DFT results

PBEsol predicts that Y6PdBi2 [P-62m] has a bulk modulus K of 62 GPa. PBEsol gives MgGa2GeN4 [I-42m] a bulk modulus K of 173 GPa. PBEsol gives monoclinic Y₂IrGe [#11] a bulk modulus K of 98 GPa. HSE06 predicts that cubic RhAg₇ [#225] has a bulk modulus K of 104 GPa. PBEsol gives monoclinic Lu₄Al₃GaC₄ [#8] a bulk modulus K of 114 GPa. PET-OMat-S (machine-learned potential) predicts that monoclinic GaAl₂AsSb₂ [#8] has a bulk modulus K of 52 GPa. MACE-MPA-0 (machine-learned potential) gives monoclinic InGa₂Al₂P₅ [#8] a bulk modulus K of 85 GPa. PET-OMat-S (machine-learned potential) gives trigonal TaWMo₂C₄ [#156] a bulk modulus K of 336 GPa. PET-OMat-S (machine-learned potential) predicts that orthorhombic Pd₂PtSn₂ [#36] has a bulk modulus K of 124 GPa. PET-OMat-S (machine-learned potential) gives rhombohedral FePt₂Au [#166] a bulk modulus K of 176 GPa. PBEsol predicts that tetragonal ZrCoSi [#129] has a bulk modulus K of 176 GPa. PET-OMat-S (machine-learned potential) gives hexagonal AuZn₅ [#189] a bulk modulus K of 75 GPa. PET-MAD-S 1.6+D3(BJ) (machine-learned potential) gives Na4Al3GaP4H4 [Cm] a bulk modulus K of 44 GPa. HSE06 predicts that orthorhombic La₅AuSn₂ [#55] has a bulk modulus K of 49 GPa. PBEsol predicts that Ta8Nb [I4/mmm] has a bulk modulus K of 204 GPa. PET-MAD-S 1.6 (machine-learned potential) gives monoclinic Na₂Li₂TaNb₃Te₈ [#8] a bulk modulus K of 50 GPa. PET-OMAD-S (machine-learned potential) gives orthorhombic K₂PdS₂ [#55] a bulk modulus K of 34 GPa. EAM (force field) predicts that Fe3CoPtNi3 [Fmmm] has a bulk modulus K of 168 GPa. PBEsol predicts that orthorhombic BaPdBiSb [#63] has a bulk modulus K of 60 GPa. LDA gives cubic In₃Se₄ [#215] a bulk modulus K of 28 GPa. SevenNet-0 (machine-learned potential) predicts that Os4Si3Ge [R3] has a bulk modulus K of 192 GPa. EAM (force field) predicts that tetragonal FePd₂Au [#123] has a bulk modulus K of 173 GPa. SevenNet-l3i5 (machine-learned potential) gives monoclinic BaSr₃Pt₄In₈ [#8] a bulk modulus K of 46 GPa. MACE-MPA-0 (machine-learned potential) predicts that AcTlSe2 [R-3m] has a bulk modulus K of 33 GPa.